Simulation summary

ωB97M-V//ωB97X-D3(BJ) run on gaseous Pt(CO)3(PMe3), name: tricarbonyl(trimethylphosphine)platinum finished: fraction of the orbital vacated by vertical ionization not spanned by the occupied free-atom shells = 5 %, root-mean-square radius of the orbital emptied on vertical ionisation = 2.1 Å